crystal	symmetry	system	theory	result
ordered Ga0.625Al0.375Se	P3m1	biaxial ε_∥ = +2%, (0001) plane	r2SCAN+D3(BJ)	strain perpendicular to the (0001) plane -1.126 %
ordered In0.625Ga0.375Te	C2	-	PET-OMAD-S (machine-learned potential)	lowest zone-center optical phonon frequency (negative if imaginary) 24.79 1/cm